DFT results

crystal & case & functional & remark & transition-state energy (relative to the separated reactants) [eV] & shift of the transition-state energy by the inhibitor (inhibited less uninhibited surface, each at its best site) [eV] \\
\hline
clean W(110) & reaction HfCl4 → HfCl3* + Cl* at a full inhibitor layer of hexanethiol (bound by HexSH → C6H13S* + ½ H2; 6.1 per nm²), less one molecule per cell,, 1.48 nm² periodic slab model & rev-vdW-DF2//r²SCAN+rVV10 & not checked against measurements; from a constrained structure, not a true saddle; the inhibitors move aside, over an unknown barrier; the reference layer relaxed to a lower form; the top may be a constrained point on the way into the layer & 1.29 & 3.90 \\